Simulation summary

1. gaseous SnF(hmds), name: (bis(trimethylsilyl)amido)fluorotin: ωB97X-D3(BJ) distance between Sn and F 1.965 Å, distance between Sn and N 2.025 Å, fluorine–tin–nitrogen angle 96 deg